crystal, space group, case, method, result
NaScTe2, R-3m, -, DFT (PBEsol), softest optical mode frequency at q = 0 (negative if unstable) 92.59 cm⁻¹
pyrite-type platinum dinitride, -, "ε = +1.5% along [001], all other strain components zero", DFT (PBEsol), softest optical mode frequency at q = 0 (negative if unstable) 175.5 cm⁻¹; mean high-frequency relative permittivity 19.31; direction-averaged n(0) 4.395
orthorhombic W2VSi6, "Fmmm, orthorhombic", -, PET-OMAD-S (machine-learned potential), softest optical mode frequency at q = 0 (negative if unstable) 139.4 cm⁻¹
orthorhombic Mg2Cd3S2Te3, "Imm2, orthorhombic", -, r2SCAN meta-GGA, softest optical mode frequency at q = 0 (negative if unstable) 33.22 cm⁻¹